Calculated properties

- Ga2O3 (amorphous), reaction Ga-O + H2 → Ga-H + H-O of one molecule with one Ga-O bond, one site chosen for a low-lying TS, d(Ga–O) = 1.79 Å, ∠Ga–O–Ga = 103°, 4 O on the attacked Ga, 2 Ga on the leaving O: r2SCAN on r2SCAN+rVV10 geometries (remark: the same calculation in r2SCAN+rVV10 missed its lab check on reaction energies; a learned potential made the glass; other bonds change too; the search is unsure in glasses with a metal; reducing the cations instead may be far more favourable; includes a lasting rearrangement of the glass) reaction energy ΔE referenced to the isolated molecule and the bare glass, negative if favorable -0.16 eV
- the reaction Mo(C6H6)2* + O* → Mo(C6H6)* + cyclo[CH(O)CHCHCHCHCH]* on Mo(321): optB88-vdW//rev-vdW-DF2 (remark: this method puts whole depositions too far uphill; an adsorbate's ring lies on the surface, and has nearly left its metal) reaction energy for separately adsorbed reactants and products 0.90 eV
- the reaction CCHCHC* → 2 CHC* on Al/Ru-terminated RuAl(110): r2SCAN+rVV10//rev-vdW-DF2 (remark: not checked against measurements; the slab's lower magnetic state isn't used) reaction energy for separately adsorbed reactants and products 0.19 eV
- CH2C(CH)CH2(a) → CH2CCH(a) + CH2(a), HfN(100), Hf/N termination: rev-vdW-DF2 (remark: not checked against measurements) reaction energy for separately adsorbed reactants and products 0.79 eV